Q: What does HSE06 on r2SCAN geometries give for an In atom (neighbours O at 2.09, 2.11, 2.12, 2.17 and 2.22 Å; nearest metal In at 3.11 Å; 2.29 Å from the defect) at an O vacancy (charge +1; the missing O was bonded to 2 In and 1 Ga; nearest metals Ga at 1.8 Å, In at 2.3 Å, In at 2.4 Å, Ga at 3.2 Å and In at 3.4 Å) in amorphous InGaZnO4 of low density (5.24 g/cm³) (remark: not checked against measurements; a learned potential made the glass; this method's Ga and In couplings were 30 to 70% too small in two measured radicals; the isotropic part lacks core polarization; this form is never the stable one in HSE06)?
A: The isotropic ¹¹⁵In hyperfine coupling is 114 MHz, the principal ¹¹⁵In hyperfine value (smallest in size) is 106 MHz, the principal ¹¹⁵In hyperfine value (middle in size) is 106 MHz and the principal ¹¹⁵In hyperfine value (largest in size) is 129 MHz.